Calculated properties

Formula; Space group; Functional; Remark; Alloy formation enthalpy from the R3 parent compounds ScZn2SbO6 and ScZn2SbS6 [meV/atom]
Zn2ScSbSO5; #1; LDA; doubtful: it includes the strain energy of another functional's geometry; 61.79